DFT results

## Li$_3$Ni$_5$O$_{10}$ (P1)
Boltzmann equation in r²SCAN+U results
share of the lattice thermal conductivity that is tunnelling between modes at 300 K by the Boltzmann equation in r2SCAN+U: 7.10 %
mean width of the phonons, as a share of their frequency, at 300 K by the Boltzmann equation in r2SCAN+U: 1.81 %

## wurtzstannite copper zinc germanium sulfide
r²SCAN+rVV10 results
density: 4.46 g/cm³
energy above competing phases: 6 meV/atom
cohesive energy: 3.84 eV/atom
expt.: density 4.35 g/cm³ (orthorhombic wurtz-stannite, calculated from X-ray cell)